DFT results

Within r2SCAN+rVV10, SrHfO<sub>3</sub> in the perovskite structure with 1 Zn and 2 La substituting for Hf and Sr, respectively, per 8 f.u. (lowest-energy configuration found, zero stress, space group P1) (remark: not checked against measurements) is found to have an average bond length d<sub>av</sub> of Zn of 2.111 angstrom, a shortest Zn bond length of 2.073 angstrom, an ECoN(Zn) of 5.9, a maximum Zn displacement from the ideal position of 0.04 angstrom and a maximum O displacement from the ideal position of 0.54 angstrom.